Simulation summary

According to PBE0-D3(BJ), gaseous Rh(acac)(C4H6) (C4H6: butadiene, acac: acetylacetonato) has a permanent electric dipole moment of 1.06 D, an orbital energy of the HOMO of -6.00 eV, a calculated energy difference between the LUMO and the HOMO of 4.99 eV, a ZPVE of 530.3 kJ/mol, a standard-state entropy at 298 K of 473 J/(mol K) and a harmonic IR peak position of the most intense band of 1640 1/cm. At the scalar-relativistic r2SCAN level, an isolated Cu⁰–Hg⁰ atom pair (lowest electronic state found, positive when Hg carries the partial positive charge) shows an electric dipole moment at an internuclear distance of 1.4 Å of 0.76 D, an electric dipole moment at an internuclear distance of 1.5 Å of 0.72 D, an electric dipole moment at an internuclear distance of 1.6 Å of 0.69 D, an electric dipole moment at an internuclear distance of 1.8 Å of 0.64 D, an electric dipole moment at an internuclear distance of 2 Å of 0.61 D and an electric dipole moment at an internuclear distance of 2.2 Å of 0.61 D. According to ωB97M-V without VV10//ωB97X-D3(BJ), gaseous In(O)H (name: hydridooxoindium) has a net dipole moment of 5.21 D. At the ωB97M-V without VV10//ωB97X-D3(BJ) level, gaseous RhCp(C2H4) (name: (cyclopentadienyl)(ethylene)rhodium) shows a net dipole moment of 0.91 D. According to ωB97M-V without VV10//ωB97X-D3(BJ), gaseous OsI3 (name: osmium triiodide) has a net dipole moment of 0.26 D. According to ωB97M-V without VV10//ωB97X-D3(BJ), gaseous Ta(NEtMe) (name: (ethylmethylamido)tantalum) has a net dipole moment of 1.52 D. At the ωB97M-V without VV10//ωB97X-D3(BJ) level, gaseous OtBu (name: tert-butoxyl radical) shows a net dipole moment of 2.11 D. According to scalar-relativistic r2SCAN, an isolated pair of neutral B and F atoms (lowest electronic state found, positive if the F end is positive) has an electric dipole moment at an internuclear distance of 0.05 Å of 0.14 D, an electric dipole moment at an internuclear distance of 0.07 Å of -0.71 D, an electric dipole moment at an internuclear distance of 0.1 Å of -1.35 D, an electric dipole moment at an internuclear distance of 0.125 Å of -1.87 D, an electric dipole moment at an internuclear distance of 0.15 Å of -2.33 D and an electric dipole moment at an internuclear distance of 0.2 Å of -3.06 D.